formula	space group	experimental value	method	remark	formation energy [eV atom⁻¹]
ScAlO3	R-3, rhombohedral	-	SCAN	doubtful: it includes the strain energy of another functional's geometry	-3.61
ScZrRuFe	F-43m, cubic	-	HSE06 hybrid DFT	-	-0.28
BeMg3Te4	I-42m, tetragonal	-	r2SCAN meta-GGA	-	-0.88
CrVO4-type GaPO4	-	GaPO4 (trigonal, P3121): formation enthalpy -1413 kJ/mol	r2SCAN meta-GGA	-	-2.28
Hf4N4SO	Cmmm, orthorhombic	-	DFT-LDA	-	-2.29
NaCaIrH6	F-43m, cubic	-	r2SCAN meta-GGA	-	-0.65
Sn3Ge2C	I-4m2, tetragonal	-	mBEEF	-	0.49
Y2N	R-3m, rhombohedral	-	PET-OMat-S (machine-learned potential)	-	-1.13